First-principles data

According to r2SCAN+rVV10, a top Sn atom (originally bonded to 6 F) carrying 3 OCH3 (the surface has 3 F fewer) on SnF4(001) (1.65 nm² cell) has an atomic charge of Sn from Bader analysis of 2.69 e, a total Bader charge on the ligands of -1.72 e, an outward relaxation of the Sn atom of 0.38 angstrom, a shortest Sn–surface bond length of 2.12 angstrom and a number of remaining Sn–surface bonds of 2.